{"formula": "sinoite (Si2N2O)", "case": "complex formed by antisite O on the N sublattice and antisite N on the O sublattice, charge -1, spin 1/2, about C1 symmetry, nucleus: N with 2 Si at 1.61 to 1.62 Å, part of the defect, 4.41 Å from the atom with the most spin", "xc": "PBEsol on HSE06 geometries", "remark": "this charge is never the stable one", "¹⁴N isotropic hyperfine coupling constant [MHz]": 0.03, "nitrogen-14 anisotropic hyperfine parameter (A∥ − a)/2 [MHz]": 0.16, "¹⁴N quadrupole coupling constant e²qQ/h [MHz]": 0.82, "integrated spin magnetization in the atom's Voronoi volume [electrons]": 0.003}
{"formula": "wurtzite AlN", "sg": "P63mc, #186", "case": "complex formed by an Y substitutional on Al and an O substitutional on N, charge 0, spin 1/2, about C1 symmetry, nucleus: N with 4 Al at 1.86 to 1.91 Å, 1.91 Å from the atom with the most spin", "xc": "PBEsol on HSE06 geometries", "remark": "this charge is never the stable one", "¹⁴N isotropic hyperfine coupling constant [MHz]": 43.9, "nitrogen-14 anisotropic hyperfine parameter (A∥ − a)/2 [MHz]": 2.13, "¹⁴N quadrupole coupling constant e²qQ/h [MHz]": -0.23, "integrated spin magnetization in the atom's Voronoi volume [electrons]": 0.069}
{"formula": "hexagonal BN", "case": "complex formed by a Mg substitutional on B and antisite B on the N sublattice, at the measured lattice, charge +2, spin 1/2, about Cs symmetry, nucleus: N with 4 B at 1.53 to 1.62 Å, 1.62 Å from the atom with the most spin", "xc": "PBEsol on HSE06 geometries", "¹⁴N isotropic hyperfine coupling constant [MHz]": 7.93, "nitrogen-14 anisotropic hyperfine parameter (A∥ − a)/2 [MHz]": 1.51, "¹⁴N quadrupole coupling constant e²qQ/h [MHz]": 1.02, "integrated spin magnetization in the atom's Voronoi volume [electrons]": 0.027}
{"formula": "wurtzite GaN", "case": "complex formed by a Zn substitutional on Ga and a Mg substitutional on Ga, charge 0, spin 1, about Cs symmetry, nucleus: N with 3 Ga at 1.92 to 1.94 Å and 1 Zn at 2.01 Å, 3.22 Å from the atom with the most spin, mean of 2 alike", "xc": "r2SCAN on HSE06 geometries", "remark": "probably depends on the cell's size; in a test radical the isotropic part was over 25% off the all-electron value", "¹⁴N isotropic hyperfine coupling constant [MHz]": 4.81, "nitrogen-14 anisotropic hyperfine parameter (A∥ − a)/2 [MHz]": 2.83}